r2SCAN run on low-density non-crystalline InGaZnO4 (mass density 5.53 g/cm³), O atom (neighbours Ga at 1.84 Å (which has 4 O), Ga at 1.88 Å (4 O), Zn at 1.99 Å (4 O); 2.56 Å from the defect) at an O vacancy holding one H (charge +1; as H on metal; the missing O was bonded to 1 In, 1 Ga and 1 Zn; nearest metals Zn at 1.9 Å, In at 2.1 Å, Ga at 2.7 Å, Zn at 3.4 Å and Zn at 3.4 Å) (remark: not checked against measurements; a learned potential made the glass; includes a lasting rearrangement of the glass; without the cell's charged background, about 0.2 eV higher per unit of positive charge; with the core hole its sign may differ) finished: initial-state ΔBE(O 1s) vs. the O mean in the defect-free film = 0.93 eV, defect-induced initial-state shift in the O 1s binding energy of the same atom = 0.40 eV